Simulation summary

formula; symmetry; theory; remark; energy of mixing from SiO2 and SnO2 in the P6322 structure [meV/atom]
trigonal Sn₃SiO₈; P3, no. 143; DFT-HSE06; doubtful: the cell and its end members may not have kept one structure; 10.37